First-principles data

An O atom (of a hydroxyl; neighbours In at 2.22 Å (which has 5 O), In at 2.23 Å (5 O), In at 2.23 Å (6 O); H at 1.019 Å; 1.02 Å from the defect) at interstitial H (charge +1; as a hydroxyl; nearest metals Ga at 2.4 Å, In at 2.6 Å, In at 2.6 Å, In at 2.7 Å and In at 2.9 Å) in indium gallium oxide (amorphous, 1 In per 1 Ga) was studied in LAK on r²SCAN geometries (remark: such values missed their lab check; a learned potential made the glass), where its quadrupole coupling C_Q of ¹⁷O equals -3.81 MHz and its field-gradient asymmetry η equals 0.66.